minrecordite (CaZnC2O6): calculated and measured properties

Lattice constant c
- lab: 16.029 Å (minrecordite)
- calculated, GGA-PBEsol: 15.92 Å
- calculated, r²SCAN: 16.01 Å

Density
- lab: 3.44 g/cm³ (minrecordite)
- lab: 3.45 g/cm³ (minrecordite, dolomite type, specific gravity)
- lab: 3.445 g/cm³ (minrecordite, calculated from measured cell, X-ray density)
- calculated, rev-vdW-DF2: 3.47 g/cm³
- calculated, GGA-PBE: 3.36 g/cm³
- calculated, r²SCAN: 3.5 g/cm³
- calculated, GGA-PBEsol: 3.505 g/cm³
- calculated, HSE: 3.45 g/cm³
- calculated, r²SCAN+rVV10: 3.54 g/cm³
- calculated, r²SCAN+U: 3.5 g/cm³

Lattice constant a
- lab: 4.818 Å (minrecordite)
- calculated, r²SCAN: 4.812 Å
- calculated, GGA-PBEsol: 4.821 Å